DFT results

Formula  Symmetry  System  Theory  Remark  Result
gaseous SnMe2I  -  name: iododimethyltin  ωB97M-V without VV10//ωB97X-D3(BJ)  -  dipole moment 2.85 D
β-Si<sub>3</sub>N<sub>4</sub>(0001) with 6.0 NH<sub>2</sub>/nm² and 6.0 NH/nm²  -  band of the symmetric N-H stretch of hydrogen-bonded NH2 bonded to Si (the higher in wavenumber of 2 such; 2 modes per cell) at the reacting site after the step N-MoF5* + N2H4 → N-MoF4(NHNH2)* + HF (earlier: MoF6 binds at N-H and loses F as HF; one surface proton had also moved), cell area 1.5 nm²  r²SCAN+rVV10  such values missed their lab check in r2SCAN+rVV10; the product may have lower forms  lowest harmonic normal-mode frequency within the band 3507 cm⁻¹; harmonic wavenumber of the highest mode in the band 3529 cm⁻¹
the aqueous cleavage of the Si-O bond of Si(OH)3-OAl(OH)2(H2O) (a cluster model of a silicate of Al) by HF  -  3 further explicit waters, etchant at 1 mol/L, associative path  PBE0-D3(BJ)/SMD//B3LYP-D4  this method missed its lab check; includes the metal's uptake of water; the metal may hold too few waters; forms with a further bridge, which can be much lower, were left out  Gibbs free energy change at 25 °C from the separated reactants to transition state 4 (in which 2 H transfers occur) 20.6 kJ/mol; free energy ΔG of the fourth reaction intermediate referenced to infinitely separated reactants (adduct, 25 °C) 8.4 kJ/mol; free energy of TS5 (Si-O bond breaking) at 25 °C with respect to the separated reactants 11.4 kJ/mol; free energy of the product complex with respect to the isolated reactants at 25 °C -15.7 kJ/mol
graphite(0001)  -  one impact of a neutral 48 eV Ar atom, incident along the normal, on a line that passes 0.70 Å from C at the top and 0.72 Å from C at the top, slab at 0 K  PBEsol molecular dynamics  not checked against measurements; one trajectory, not a mean  final number of broken substrate bonds 0.00
rock-salt lanthanum monosulphide  No. 225  structure optimized with r2SCAN  LAK + Boltzmann transport with a constant mean free path  the same calculation in r2SCAN missed its lab check; without dispersion, so weakly bound layers or chains may lie too far apart  apparent carrier conc. n<sub>Hall</sub> at 295 K (from magnitude of avg. R<sub>H</sub>) 2.33 ×10²² cm⁻³; Hall mobility per nm of mean free path at 295 K 2.35 cm²/(V s)
non-crystalline HfO<sub>2</sub> with 6.7 surface OH groups per square nanometer  -  reaction imidazole → N2C3H3* + H* (by N-H scission), 1.19 nm² supercell  HSE06-D3(BJ)//r²SCAN+rVV10  r2SCAN+rVV10 missed its lab check on barriers; one patch of a glass that a learned potential made  ΔE‡ (from the adsorbed state) 0.70 eV; ΔE<sub>TS</sub> (vs. separated reactants) -0.87 eV
amorphous In-Ga-Zn-O (In:Ga:Zn = 2:3:1)  -  O atom (bonded to 1 In and 2 Ga at 1.88 to 2.05 Å), undefected host, quenched structure no. 2  DFT (r2SCAN)  such values missed their lab check; a learned potential made the glass  C_Q (e²qQ/h) of ¹⁷O 6.57 MHz; electric-field-gradient (EFG) asymmetry η 0.18
4H-SiC  P63mc  Ga on Si's site next to a vacancy of C, on the hexagonal site of Si and the quasi-cubic site of C, net spin 0 μB at charge +1 and 1 μB at charge 0  HISS  such values missed their lab check  vertical photoluminescence energy for electron capture at charge +1 0.74 eV; vertical defect-to-conduction-band transition energy, initial charge 0 1.80 eV; vertical emission energy for radiative hole capture at charge state 0 1.88 eV; vertical photoionization energy for hole emission from charge state +1 2.94 eV
NiAl  Pm-3m  free-standing 0.42 nm diameter [111] nanowire, 6 atoms per repeat, as Al3Ni3, 300 K, current along the wire  PBEsol on rescaled r²SCAN geometries  not checked against measurements  ballistic conductance 3.17 G₀; ballistic electrical conductance divided by cross-section area 1.73 ×10¹⁵ S/m²; ballistic conductance per unit area relative to bulk 1.60; (σ/τ)/(σ/τ)_bulk at equal constant τ 1.59
lone Si ad-atom on Ir(111)  -  -  r²SCAN+rVV10  not checked against measurements  adatom adsorption energy, E<sub>ads</sub> = E(slab+atom) − E(slab) − E(atom) -6.069 eV
Mo(110) with one atom added on the surface  -  reaction Mo(HCOO)2* → Mo(HCOO)2(g) at the added Mo atom (originally bonded to 4 Mo), 1.75 nm² surface cell  rev-vdW-DF2//r²SCAN+rVV10  not checked against measurements; a state may be metastable  desorption energy (E<sub>des</sub>) of the etch product 6.42 eV
pristine α-Al<sub>2</sub>O<sub>3</sub>(0001)  -  ordered monolayer of the amine C8H19N (R-NH2 → RNH2*, R = octyl), coverage 3.41 molecules nm⁻², 2 per surface cell  rev-vdW-DF2  this kind of calculation missed its lab check  d<sub>SAM</sub> (top uncoated-surface atom to top adsorbate atom, excl. H) 8.1 angstrom
an isolated pair of neutral Mn and Mo atoms  -  lowest electronic state found, spin-unrestricted  scalar-relativistic r²SCAN  -  expectation value of the S² operator with the atoms 1.2 Å apart 0.98; expectation value of the S² operator with the atoms 1.3 Å apart 1.03; expectation value of the S² operator with the atoms 1.4 Å apart 0.97; expectation value of the S² operator with the atoms 1.5 Å apart 0.90; expectation value of the S² operator with the atoms 1.6 Å apart 1.10; expectation value of the S² operator with the atoms 1.8 Å apart 2.02
pristine W(110)  -  reaction Mo(PhEt)2 → C16H19Mo* + H* (by C-H scission; Mo(PhEt)2 = bis(ethylbenzene)molybdenum) at a full inhibitor layer of bis(dimethylamino)dimethylsilane (bound by SiMe2(NMe2)2 → SiC4H12N* + C2H6N*; 1.3 per nm²), 1.48 nm² supercell  r²SCAN+rVV10  the inhibitors move aside, over an unknown barrier  interatomic distance between the reacting carbon and hydrogen atoms at the transition state 1.50 angstrom; interatomic distance between the reacting hydrogen and tungsten atoms at the transition state 2.27 angstrom; interatomic distance between the reacting carbon and tungsten atoms at the transition state 2.48 angstrom
gaseous ZnF2  -  name: zinc difluoride  PBE0-D3(BJ)//ωB97X-D3(BJ)  not checked against measurements  first adiabatic ionization energy 13.18 eV; electron affinity at the fixed neutral geometry 0.41 eV; adiabatic EA 0.95 eV; vertical photodetachment energy of the anion 2.19 eV
the gas-phase dissociative ionization e⁻ + ZrCl4(NCMe) → ZrCl4 + MeCN⁺ + 2 e⁻  -  NCMe: acetonitrile  ωB97M-V//ωB97X-D3(BJ)  not checked against measurements  thermodynamic threshold energy at 0 K 12.59 eV
substrate-free Hf<sub>0.5</sub>Zr<sub>0.5</sub>O<sub>2</sub> film with a thickness of 4 cation layers, cut parallel to the (001) plane of the polar Pca21 crystal  -  polar c axis, alternating Hf/Zr planes, 1 × (F⁻ added to the positive face, O → F on the negative face) per 26 Å² surface cell  LDA on r²SCAN+rVV10 geometries  not checked against measurements; rough, as the bare film leaves this phase  surface charge-pair formation energy E<sub>f</sub> with respect to the clean film (per pair, HF in, H<sub>2</sub>O out, favorable if negative) -2.004 eV
α-cristobalite SiO<sub>2</sub>(101) with 4.9 ≡Si-OH per nm² (one OH per surface Si bearing it)  -  etch step (*NH)(*O)2SiF + H(g) → (*O)2SiHF + *NH• (H• breaking the Si-N back bond, from the Si side; NH in place of one of the site's O neighbours), 1.63 nm² surface cell  RPBE//r²SCAN+rVV10  not checked against measurements  adsorption energy of the reactant in the initial state, negative when bound 0.06 eV
a-WO<sub>3</sub> with 4.1 OH/nm² (W native oxide model)  -  reaction O-H* + SiMe2(NMe2)2 → O-SiMe2(NMe2)* + HNMe2 (with further changes of bonds; SiMe2(NMe2)2 = bis(dimethylamino)dimethylsilane), 1.46 nm² supercell  r²SCAN+rVV10  one patch of a glass that a learned potential made; other bonds change too  d_Si-O (new bond, product state) 1.61 angstrom
amorphous In-Ga-Zn-O (In:Ga:Zn = 4:1:1)  -  O atom (bonded to 3 In and 1 Ga; to 2 In and 1 Ga without the defect; 2.59 Å from the defect) at interstitial H (charge -1; as H on metal; nearest metals In at 1.9 Å, In at 2.0 Å, Ga at 2.8 Å, In at 3.0 Å and In at 3.1 Å)  HSE06 on r²SCAN geometries  such values missed their lab check; a learned potential made the glass; usually not the lowest form at this charge  C_Q (e²qQ/h) of ¹⁷O 3.97 MHz
SiBr4 adsorbed on Si-terminated tetragonal WSi2(112)  -  -  detailed balance with unit sticking on r²SCAN+rVV10//rev-vdW-DF2  the same calculation in rev-vdW-DF2 missed its lab check on binding energies  lg(k<sub>des</sub>/s⁻¹) at T = 200 °C 11.5; lg(k<sub>des</sub>/s⁻¹) at T = 300 °C 12.3; lg(k<sub>des</sub>/s⁻¹) at T = 400 °C 12.8
gas-phase silylation Pt(MeCp)(CH3)3 + SiH2Cl2 → Pt(SiHCl2)(MeCp)(CH3)2 + CH4  -  -  PBE0-D3(BJ)//ωB97X-D3(BJ)  not checked against measurements; DFT didn't confirm the whole path; part of the path wasn't followed, so the barrier may be higher  H(TS) − ΣH(isolated starting reactants) at 298 K for step 2 of 2 on the singlet path 89.8 kJ/mol
germanium-doped ZrO<sub>2</sub> in the polar Pca2_1 phase, Ge on 3.12% of cation sites  -  stress-free, single Zr<sub>31</sub>GeO<sub>64</sub> special quasirandom structure, collective polarization reversal through the Pbcm intermediate with oxygen crossing the cation planes  DFT-PBEsol  the same calculation in r2SCAN+rVV10 missed its lab check; real films switch at far lower fields  intrinsic switching field from the maximum slope of the energy path, forward 14.6 MV/cm; backward-switching intrinsic E<sub>c</sub>, from the steepest gradient of the energy–polarization path 14.5 MV/cm
zinc-blende Ge<sub>0.5</sub>Si<sub>0.5</sub>  -  phosphorus incorporated on the silicon sublattice (PSi), ordered approximant, net defect charge +1 e, e-ph scattering omitted  r²SCAN + T-matrix and Boltzmann transport  this method missed its lab check on dopants that give free carriers; the real, disordered material conducts heat much less well  critical defect concentration for a 10% drop in κ<sub>L</sub> at room temperature 1.1e+20 cm⁻³